DFT results

Ba2Si5N8 (space group Pmn21) by a search for surface states (r2SCAN) => calculated energy depth to which empty surface states extend into the bandgap 0.55 eV, calculated band gap narrowing due to occupied surface states 0.17 eV, calculated combined extension of occupied and unoccupied surface states into the gap 0.72 eV
zircon LuVO4 by a search for surface states (r2SCAN) => calculated energy depth to which empty surface states extend into the bandgap 0.00 eV, calculated band gap narrowing due to occupied surface states 0.39 eV, calculated combined extension of occupied and unoccupied surface states into the gap 0.39 eV
4H-SiC (space group P6_3mc, no. 186) by a search for surface states (r2SCAN) (remark: may differ on a face or cut of like energy) => calculated energy depth to which empty surface states extend into the bandgap 0.98 eV, calculated band gap narrowing due to occupied surface states 0.36 eV, calculated combined extension of occupied and unoccupied surface states into the gap 1.34 eV
tetragonal ordered Mg0.6Hg0.4Te (space group I-4m2, no. 119) by a search for surface states (r2SCAN+rVV10) => calculated energy depth to which empty surface states extend into the bandgap 0.00 eV, calculated band gap narrowing due to occupied surface states 0.00 eV, calculated combined extension of occupied and unoccupied surface states into the gap 0.00 eV
Ag2CdSnTe4 (space group I-42m) by a search for surface states (r2SCAN+rVV10) (remark: a narrow gap among heavy atoms, without spin-orbit coupling) => calculated energy depth to which empty surface states extend into the bandgap 0.00 eV, calculated band gap narrowing due to occupied surface states 0.00 eV, calculated combined extension of occupied and unoccupied surface states into the gap 0.00 eV
monoclinic Sr2GeS4 (space group P2_1/m, no. 11) by a search for surface states (r2SCAN) => calculated energy depth to which empty surface states extend into the bandgap 0.00 eV, calculated band gap narrowing due to occupied surface states 0.00 eV, calculated combined extension of occupied and unoccupied surface states into the gap 0.00 eV
scheelite-type BaWO4 (space group I41/a) by a search for surface states (r2SCAN) => calculated energy depth to which empty surface states extend into the bandgap 0.01 eV, calculated band gap narrowing due to occupied surface states 0.11 eV, calculated combined extension of occupied and unoccupied surface states into the gap 0.13 eV
monoclinic ordered ZnSnSb1.5P0.5 (space group C2, no. 5) by a search for surface states (r2SCAN+rVV10) (remark: may differ on a face or cut of like energy) => calculated energy depth to which empty surface states extend into the bandgap 0.00 eV, calculated band gap narrowing due to occupied surface states 0.00 eV, calculated combined extension of occupied and unoccupied surface states into the gap 0.00 eV
cubic ordered Mg0.25Cd0.75O (space group P-43m, no. 215) by a search for surface states (r2SCAN) => calculated energy depth to which empty surface states extend into the bandgap 0.00 eV, calculated band gap narrowing due to occupied surface states 0.26 eV, calculated combined extension of occupied and unoccupied surface states into the gap 0.26 eV
tetragonal Zn2GaPN4 (space group I-4, no. 82) by a search for surface states (r2SCAN) => calculated energy depth to which empty surface states extend into the bandgap 0.37 eV, calculated band gap narrowing due to occupied surface states 0.91 eV, calculated combined extension of occupied and unoccupied surface states into the gap 1.28 eV
cubic ordered ZnTe0.75Se0.25 (space group P-43m, no. 215) by a search for surface states (r2SCAN+rVV10) => calculated energy depth to which empty surface states extend into the bandgap 0.00 eV, calculated band gap narrowing due to occupied surface states 0.00 eV, calculated combined extension of occupied and unoccupied surface states into the gap 0.00 eV
monoclinic Cu2HgSiSeS3 (space group Cm, no. 8) by a search for surface states (r2SCAN) (remark: may differ on a face or cut of like energy) => calculated energy depth to which empty surface states extend into the bandgap 0.00 eV, calculated band gap narrowing due to occupied surface states 0.03 eV, calculated combined extension of occupied and unoccupied surface states into the gap 0.03 eV
cubic ordered CdTe0.75S0.25 (space group P-43m, no. 215) by a search for surface states (r2SCAN+rVV10) => calculated energy depth to which empty surface states extend into the bandgap 0.00 eV, calculated band gap narrowing due to occupied surface states 0.02 eV, calculated combined extension of occupied and unoccupied surface states into the gap 0.02 eV
orthorhombic ordered MgGe0.5Si0.5N2 (space group Pmn2_1, no. 31) by a search for surface states (r2SCAN) => calculated energy depth to which empty surface states extend into the bandgap 0.54 eV, calculated band gap narrowing due to occupied surface states 0.09 eV, calculated combined extension of occupied and unoccupied surface states into the gap 0.63 eV
orthorhombic Lu3NbO7 (space group C222_1, no. 20) by a search for surface states (r2SCAN) => calculated energy depth to which empty surface states extend into the bandgap 0.00 eV, calculated band gap narrowing due to occupied surface states 0.05 eV, calculated combined extension of occupied and unoccupied surface states into the gap 0.05 eV
tetragonal ordered Mg0.6Zn0.4Te (space group I-4m2, no. 119) by a search for surface states (r2SCAN+rVV10) (remark: may differ on a face or cut of like energy) => calculated energy depth to which empty surface states extend into the bandgap 0.00 eV, calculated band gap narrowing due to occupied surface states 0.00 eV, calculated combined extension of occupied and unoccupied surface states into the gap 0.00 eV